Simulation summary

fluorite-type PtSn2 in Fm-3m / optB86b-vdW / minimum optical phonon frequency ω_min at the Γ point (imaginary modes negative) 126.5 1/cm
Ba2 Ir1 Ni1 O6 in Fm-3m, +1% equibiaxial strain in (001) / r2SCAN / minimum optical phonon frequency ω_min at the Γ point (imaginary modes negative) 120.5 1/cm
Al2 Si4 W3 in C2 / PET-MAD-S 1.6 (machine-learned potential) / minimum optical phonon frequency ω_min at the Γ point (imaginary modes negative) 155.2 1/cm
WRhPtNi in I-4m2 / PBEsol / minimum optical phonon frequency ω_min at the Γ point (imaginary modes negative) 134.7 1/cm / phonon-limited basal-plane resistivity at 300 K 13.20 uOhm cm / c-axis ρe-ph at 300 K 11.06 uOhm cm / electron-phonon coupling strength λ 0.271 / electron mean free path (EMFP) at 300 K 8.868 nm